Calculated properties

## orthorhombic Sc4CS3 (Cmmm, orthorhombic)
DFT (PBEsol) results
transverse speed of sound in a polycrystal: 4.703 km/s
elastic Debye temperature: 615.0 K